Calculated properties

Ta2WMn in Fm-3m, cubic, Cr incorporated on the W sublattice (Cr(W)), Cr doping level: 12.5% | PBEsol | D(E) averaged from about 0.4 eV below to about 0.4 eV above EF 0.636 states/eV per atom
zinc-blende BeS, Si incorporated on the Be sublattice (Si(Be)), substituted fraction x = 1/27 | HSE06 | computed largest eigenvalue gap in the neighborhood of the Fermi level 2.355 eV | computed E_LUMO − E_HOMO 0.888 eV; vs experimental value: undoped BeS (F-43m): band gap 5.5 eV
CrAl3 in P63/mmc, (0001) surface, 9.1 Å film | LDA | D(E) averaged from about 0.2 eV below to about 0.2 eV above EF 0.499 states/eV per atom | degree of spin polarisation around EF 1.36 % | maximum atom-resolved spin moment 1.995 μ_B
CdGa2HfO6 in P-3m1, (10-10) surface, 11.9 Å film | PBEsol | ionization potential (IP) 5.66 eV
La4AsTe7 in P-4m2, tetragonal, neutral Te interstitial (Te(i)), 24-atom simulation cell | HSE03 (remark: doubtful) | D(E) averaged from about 0.4 eV below to about 0.4 eV above EF 0.247 states/eV per atom
CaCu2P2 in P4/nmm, tetragonal | r2SCAN | D(E) averaged from about 0.4 eV below to about 0.4 eV above EF 0.294 states/eV per atom
SiS2 in P2_1/c, monoclinic, Ge incorporated on the Si sublattice (Ge(Si)), substituted fraction x = 1/12 | HSE06+D3(BJ) | computed largest eigenvalue gap in the neighborhood of the Fermi level 3.871 eV | computed E_LUMO − E_HOMO 3.871 eV
Ga14PbAl10N25 in P1, triclinic | PBEsol | maximum atom-resolved spin moment 0.156 μ_B
Ag11CuSn3Sb in Pmm2, orthorhombic, neutral antisite Sb on the Sn sublattice (Sb(Sn)) (next to 11 Ag and 1 Cu), 32-atom cell, μi = μi(pure element) | HSE06 (remark: doubtful: it includes the strain energy of another functional's geometry) | formation enthalpy 0.05 eV
Sr2Au3 in Cmcm, orthorhombic | PET-OMAD-S (machine-learned potential) | Debye characteristic temperature from elastic data 150.3 K
SrCaAuN(001) surface in Cmcm, orthorhombic, t_film = 9.8 Å | rMS-RPBEl (remark: doubtful: it includes the strain energy of another functional's geometry) | E_surf 0.47 J/m2
Sc5Si3 in P6_3/mcm, hexagonal | HISS | D(E) averaged from about 0.4 eV below to about 0.4 eV above EF 0.420 states/eV per atom
Sc2Rh4ZnGa in P4/mmm | PET-MAD-S 1.6 (machine-learned potential) | cell volume per atom 14.8 Å3/atom
AlBr4 in P-1, neutral H interstitial, 30-atom cell | rVV10 | M_tot per cell 1 μ_B | maximum atom-resolved spin moment 0.773 μ_B
infinite-layer CaCuO2 | r2SCAN+D3(BJ)-ATM+SOC | D(E) averaged from about 0.4 eV below to about 0.4 eV above EF 0.171 states/eV per atom
BaPb4Se5(010) surface in Immm, orthorhombic, t_film = 9.3 Å | HSE06 | ionization potential (IP) 4.75 eV